Computed values

Formula & Symmetry & Case & Method & Isotropic ¹³C hyperfine coupling a [MHz] & Axial ¹³C hyperfine coupling b (A∥ = a + 2b) [MHz] & Net spin on the atom (in its Voronoi cell) [electrons] \\
\hline
4H-carborundum & - & Si-site Mg complexed with C-site P (MgSi–PC), 4H polytype, charge 0, spin 1/2, on the quasi-cubic site of C and the quasi-cubic site of Si, about Cs symmetry, nucleus: C with 4 Si at 1.88 to 1.90 Å, 2.83 Å from the atom with the most spin, mean of 2 alike & PBEsol on HSE06 geometries & 7.43 & 6.67 & 0.061 \\
C & Fd-3m & Ag on C's site, charge -2, spin 1/2, about Cs symmetry, nucleus: C with 4 C at 1.49 to 1.56 Å, 1.49 Å from the atom with the most spin, mean of 3 alike & PBEsol on HSE06 geometries & -11.3 & -0.69 & 0.003 \\